rev-vdW-DF2 on r2SCAN+rVV10 geometries predicts that one He atom in organosilicate glass (SiCOH) in porous form (methyl:Si = 2:3, cell formula Si27C18O45H54) (remark: not checked against measurements; the glass is a bond-switching model) has a solution energy at the lowest site (from the free gas, negative if bound, median over 5 cells) of -0.04 eV. PBE0-D3(BJ) on r2SCAN+rVV10 geometries predicts that one Ar atom in SiO2 in a low-density amorphous state (remark: not checked against measurements; the glass is a bond-switching model) has a solution energy at the lowest site (from the free gas, negative if bound, median over 5 cells) of -0.22 eV.